First-principles data

Si-terminated NiSi2(111) slab with W substituted at one Si site 3.0 Å below the surface, W relaxes off the site / rev-vdW-DF2 (remark: this method missed its lab check on pure metals) / substitutional formation energy E_form (W supplied by solid tungsten, Si removed to solid silicon): 1.63 eV / energy of the impurity at this site relative to the same kind of site 4.6 Å deep (negative means more stable here): 0.13 eV
Si-terminated tetragonal MoSi2(112) with one Mo atom 5.0 Å below the surface replaced by Cu / BEEF-vdW on rescaled rev-vdW-DF2 geometries (remark: the same calculation in rev-vdW-DF2 missed its lab check on pure metals) / substitutional formation energy E_form (Cu supplied by solid copper, Mo removed to solid molybdenum): 2.96 eV
W-doped Ru(0001) (one substitutional W in the topmost layer) / RPBE on rescaled rev-vdW-DF2 geometries (remark: the same calculation in rev-vdW-DF2 missed its lab check on pure metals) / substitutional formation energy E_form (W supplied by solid tungsten, Ru removed to solid ruthenium): -0.10 eV / energy of the impurity at this site relative to the same kind of site 4.2 Å deep (negative means more stable here): 0.09 eV
Si-terminated NbSi2(10-12) slab with W substituted at one Si site 4.1 Å below the surface / r2SCAN+rVV10 on rescaled rev-vdW-DF2 geometries (remark: the same calculation in rev-vdW-DF2 missed its lab check on pure metals) / substitutional formation energy E_form (W supplied by solid tungsten, Si removed to solid silicon): 2.53 eV
substitutional Mo at a site 1.8 Å below the Ir(100) surface / r2SCAN+rVV10 on rescaled rev-vdW-DF2 geometries (remark: the same calculation in rev-vdW-DF2 missed its lab check on pure metals; the real surface reconstructs, unlike this one) / substitutional formation energy E_form (Mo supplied by solid molybdenum, Ir removed to solid iridium): -1.47 eV / energy of the impurity at this site relative to the same kind of site 3.8 Å deep (negative means more stable here): -0.48 eV
substitutional Cl at the Si site 5.1 Å below the Si/Ti-terminated Ti5Si3(0001) surface / rev-vdW-DF2 (remark: this method missed its lab check on pure metals) / E_sub (Cl from HCl(g) − ½H2(g), Si to Si(s)): 1.99 eV
C_Si in WSi2(112) (tetragonal phase, Si termination, depth 4.4 Å) / rev-vdW-DF2 (remark: this method missed its lab check on pure metals) / ΔE_f(C_Si) vs. CH4(g) − 2 H2(g) and solid Si: 4.42 eV
N-doped Cu(110) (one substitutional N in the topmost layer), N relaxes off the site / RPBE on rescaled rev-vdW-DF2 geometries (remark: the same calculation in rev-vdW-DF2 missed its lab check on pure metals) / substitution energy E_sub with NH3 gas minus 3/2 H2 as the N reservoir and solid Cu as the Cu reservoir: 2.70 eV / energy of the impurity at this site relative to the same kind of site 3.7 Å deep (negative means more stable here): -1.11 eV